First-principles data

Calculations on CaPbTe2 in P4/mmm with DFT-r2SCAN yield a stiffness matrix element C13 of 11.14 GPa, a stiffness matrix element C33 of 96.47 GPa, a stiffness matrix element C44 of 15.34 GPa, a Poisson's ratio (Hill) of 0.249, a longitudinal wave speed c_L in a polycrystal of 3.471 km/s and a polycrystalline transverse sound velocity of 2.006 km/s. Calculations on AgSnBi in I4mm with r²SCAN+SOC yield a near-Fermi-level density of states (DOS, window half-width ≈ 0.2 eV) of 0.415 states/eV per atom.